Simulation summary

Calculations on dinickel trioxide (No. 10) with r2SCAN+U yield a K_0 of 106 GPa.